Computed values

| Compound | Space group | Case | Functional | Result |
|---|---|---|---|---|
| Cs1 O8 S2 V1 | P-3, no. 147 | at a temperature of 600 K | r2SCAN+U | phonon frequency below which 50% of the heat is carried for a grain size of 100 nm 105 cm^-1; phonon frequency below which 90% of the heat is carried for a grain size of 100 nm 1099 cm^-1 |
| Li1 O4 Rb2 V1 | Cmc21, no. 36 | at a temperature of 300 K | r2SCAN | phonon frequency below which 90% of the heat is carried for a grain size of 100 nm 316 cm^-1 |
| H1 Na2 O5 P1 Zn1 | P21/c, no. 14 | at a temperature of 300 K | r2SCAN | phonon frequency below which 50% of the heat is carried for a grain size of 100 nm 49 cm^-1 |
| H1 Si1 | P-3m1, no. 164 | at a temperature of 300 K | r2SCAN+rVV10 | phonon frequency below which 90% of the heat is carried for a grain size of 100 nm 439 cm^-1 |
| Cu6CrO8 | Pm-3 | at 300 K | r2SCAN+U | phonon frequency below which 50% of the heat is carried for a grain size of 100 nm 88 cm^-1; phonon frequency below which 90% of the heat is carried for a grain size of 100 nm 221 cm^-1 |
| NiCr3(SO4)6 | R3 | at 300 K | r2SCAN+U | phonon frequency below which 50% of the heat is carried for a grain size of 100 nm 59 cm^-1; phonon frequency below which 90% of the heat is carried for a grain size of 100 nm 192 cm^-1 |
| α-quartz-type FePO4 | P3121 | at 300 K | r2SCAN+U | phonon frequency below which 90% of the heat is carried for a grain size of 100 nm 155 cm^-1 |
| Be1 K1 O9 P3 | P212121, no. 19 | at a temperature of 300 K | r2SCAN | phonon frequency below which 50% of the heat is carried for a grain size of 100 nm 81 cm^-1 |
| BaGa2SiO6 | C2/c | at 300 K | r2SCAN | phonon frequency below which 50% of the heat is carried for a grain size of 100 nm 102 cm^-1; phonon frequency below which 90% of the heat is carried for a grain size of 100 nm 295 cm^-1 |
| N12 P6 S1 Zn4 | I-43m, no. 217 | at a temperature of 300 K | r2SCAN | phonon frequency below which 50% of the heat is carried for a grain size of 100 nm 94 cm^-1; phonon frequency below which 90% of the heat is carried for a grain size of 100 nm 433 cm^-1 |
| calcium scandium germanate garnet | - | at a temperature of 300 K | r2SCAN | phonon frequency below which 50% of the heat is carried for a grain size of 100 nm 84 cm^-1; phonon frequency below which 90% of the heat is carried for a grain size of 100 nm 219 cm^-1 |
| N12 P6 Se1 Zn4 | I-43m, no. 217 | at a temperature of 600 K | r2SCAN | phonon frequency below which 50% of the heat is carried for a grain size of 100 nm 88 cm^-1; phonon frequency below which 90% of the heat is carried for a grain size of 100 nm 484 cm^-1 |
| gadolinium gallium garnet | Ia-3d, no. 230 | at a temperature of 600 K | r2SCAN | phonon frequency below which 50% of the heat is carried for a grain size of 100 nm 49 cm^-1; phonon frequency below which 90% of the heat is carried for a grain size of 100 nm 151 cm^-1 |
| phosphorus pentoxide | Fdd2, no. 43 | at a temperature of 600 K | r2SCAN | phonon frequency below which 50% of the heat is carried for a grain size of 100 nm 170 cm^-1; phonon frequency below which 90% of the heat is carried for a grain size of 100 nm 537 cm^-1 |
| skutterudite iridium triphosphide | - | at a temperature of 300 K | r2SCAN | phonon frequency below which 50% of the heat is carried for a grain size of 100 nm 105 cm^-1; phonon frequency below which 90% of the heat is carried for a grain size of 100 nm 258 cm^-1 |
| Ba2 C4 N4 O4 | P-1, no. 2 | at a temperature of 300 K | r2SCAN | phonon frequency below which 90% of the heat is carried for a grain size of 100 nm 138 cm^-1 |